Calculated properties

C15H10AgN5O4 [P2_1, #4]
functional: r2SCAN+rVV10
G: 5.2 GPa
tensile modulus: 14.2 GPa
ν: 0.36
mass density: 1.97 g/cm3
bulk modulus −V(∂P/∂V): 16.0 GPa
universal anisotropy index A^U: 1.5